Computed values

crystal, space group, case, functional, remark, E_surf [J m-2]
Li2ZnSi3, P3m1, "(11-20) surface, 4.1 Å film", MACE-MPA-0 (machine-learned potential), -, 0.69
In5P2AsSb2, Cm, "(010) surface, 8.7 Å film", PBEsol, -, 0.51
AsCdHgI (11-20) surface, R3m, 6.9 Å thick film, PBEsol, doubtful: it includes the strain energy of another functional's geometry, 0.25
Al2PAs, R3m, "(11-20) surface, 5.9 Å film", PBE+D3(BJ), doubtful: it includes the strain energy of another functional's geometry, 1.14